DFT-r2SCAN gives a cubic Fe3ZnN(100) slab (space group Pm-3m, No. 221) a γ_surf of 1.60 J m-2.

r²SCAN+U gives the (102) surface of LiNiOF (space group Pmmn) a γ_surf of 0.74 J m-2.

DFT-r2SCAN predicts that a L12 TiPt3(221) slab (space group Pm-3m, No. 221) has a γ_surf of 2.18 J m-2.

r²SCAN+rVV10 predicts that a rhombohedral Li2Sn3S4(10-14) slab (space group R-3m, No. 166) (remark: perhaps lowered by a distortion) has a γ_surf of 0.17 J m-2.

DFT-r2SCAN predicts that a monoclinic Ca3TbAlTi3O12(101) slab (space group Pc, No. 7) has a γ_surf of 1.39 J m-2.

DFT-r2SCAN predicts that the (203) surface of Fe2Ni (space group Pnma) has a γ_surf of 2.46 J m-2.

DFT-r2SCAN predicts that the (001) surface of Cu3Ti2TaO8 (space group C2) has a γ_surf of 0.65 J m-2.

DFT-r2SCAN gives an orthorhombic Ti2P(112) slab (space group Pnma, No. 62) a γ_surf of 2.03 J m-2.